We ran DFT-r2SCAN on Sr2PbSnO6 (P4/mmm) (at p = 5 GPa) (remark: doubtful: two programs disagree under PBEsol) and found that its calculated minimum direct band gap is 0.904 eV. When α-SnO (P4/nmm) ((001) biaxial strain, ε_∥ = +3%, ε_⊥ = 0) is calculated with PBE+D3(BJ) (remark: without LO-TO splitting), the highest-frequency Γ mode without LO–TO splitting is 396 cm-1.